Computed values

surface reaction RhH(ads) + H(ads) → Rh(ads) + H₂(ads) on RhAl(110), Al/Rh-terminated by RPBE//rev-vdW-DF2 (remark: this method puts whole depositions too far uphill) => ΔEr (each adsorbed species calculated separately) 0.42 eV
a-Al₂O₃/a-SiO₂ interface with a nearby oxygen vacancy, 0.9 Å into the amorphous SiO2 from interface 1, total charge 0, reaction: Si-Si + H2 → Si-H + H-Si by HISS (remark: one path at one site in one model; not checked against measurements) => initial-state energy relative to the isolated neutral site and gas-phase H₂ 0.02 eV, ETS − E(site⁰) − E(H₂, gas) 2.87 eV, energy of the final state with respect to the neutral site plus free H₂ 0.86 eV
graphite (0001) substrate, one impact of a neutral 5 eV Ar atom, θi = 45° from the normal, impact parameters b1 = 1.47 Å and b2 = 0.92 Å (both top-layer C), Ts = 0 K by r²SCAN molecular dynamics (remark: not checked against measurements; the total energy wasn't well conserved; one trajectory, not a mean) => exit energy of the reflected Ar 2.71 eV, energy ratio E1/E0 of the scattered Ar projectile 54.3 %
a-TiO₂ with a surface OH coverage of 4.1 per nm², H2O adsorbed on a full inhibitor layer of acetylacetone (enol) (bound by Hacac + OH* → C5H7O2* + H2O; 2.0 per nm²), surface cell area 1.46 nm² by ωB97M-V//r²SCAN+rVV10 (remark: r2SCAN+rVV10 missed its lab check on layers' densities and losses; one patch of a glass that a learned potential made) => adsorption energy for molecular (undissociated) adsorption, negative if favourable -0.62 eV
low-density non-crystalline SiO₂, one CO molecule, static, min.-energy site, 1 cell, d(center–nearest atom) = 3.28 Å in pristine glass, min. contact d(C···O) = 3.23 Å by r²SCAN+rVV10 (remark: the glass is a bond-switching model) => net charge of the molecule from Bader analysis 0.00 e, molecular bond distance d_mol 1.136 Å, maximum host-atom displacement 0.02 Å, glass deformation energy E_def 0.00 eV
dissociation of PbOF⁻ into PbF⁻ and O in the gas phase by ωB97M-V//ωB97X-D3(BJ) (remark: not checked against measurements) => dissociation energy (T = 0 K) 4.52 eV
HfZrO4 (Pc), Y on Zr's site next to interstitial H, polar orthorhombic phase, Hf and Zr in alternate (001) planes, charge 0, C1 symmetry by PBEsol at r²SCAN's lattice => H–O bond length at the defect 0.990 Å, H···A distance (A = nearest acceptor faced by the defect H, here O) 2.016 Å
CH₃NH₂ adsorbed on the Al/Sc-terminated Al₃Sc(111) surface by RPBE//rev-vdW-DF2 (remark: the same calculation in rev-vdW-DF2 missed its lab check) => adsorption energy (negative values indicate binding) -0.65 eV, formation energy referenced to gas-phase CH₄, NH₃ and H₂ 0.51 eV
bilayer-stepped 4H-SiC(0001), otherwise H-saturated, reaction Cl* + H* → HCl(g) (recombinative desorption) at an atom of a step's edge and a top atom bonded to it (C-Cl and Si-H), 2.62 nm² supercell by HSE06-D3(BJ)//r²SCAN+rVV10 (remark: not checked against measurements; other bonds change too; the surface rearranged as it relaxed) => overall reaction energy, products separated 1.92 eV
amorphous indium gallium oxide with an atomic In:Ga ratio of 1:5, O atom (bonded to 2 In and 2 Ga; 3.64 Å from the defect) at an O vacancy (charge 0; the missing O was bonded to 3 Ga; nearest metals Ga at 1.5 Å, Ga at 1.6 Å, Ga at 2.3 Å, In at 3.1 Å and Ga at 3.4 Å) by LAK on r²SCAN geometries (remark: such values missed their lab check; a learned potential made the glass; the sign means little, as η is near 1) => ¹⁷O C_Q -1.75 MHz
beta-Si₃N₄, substitutional rhodium impurity at the silicon site by r²SCAN with HSE06 band edges (remark: less sure for a partly filled d or f shell; an unsure finite-size correction; the host's gap may be too narrow) => (2-/4-) charge transition level above the VBM 4.71 eV, (2-/4-) charge transition level below the CBM 1.06 eV
amorphous InGaZnO4 of low density (5.53 g/cm³), O atom (bonded to 2 In and 1 Zn; 2.25 Å from the defect) at an O vacancy holding one H (charge -1; as H on metal; the missing O was bonded to 3 In and 1 Zn; nearest metals In at 1.7 Å, Zn at 2.0 Å, In at 2.5 Å, In at 2.7 Å and In at 2.8 Å) by HSE06 on r²SCAN geometries (remark: such values missed their lab check; a learned potential made the glass; it may ionize in a larger cell; metals trap two of the electrons, and in HSE06 such forms are almost never as stable as charge +1; the sign means little, as η is near 1) => ¹⁷O C_Q -3.29 MHz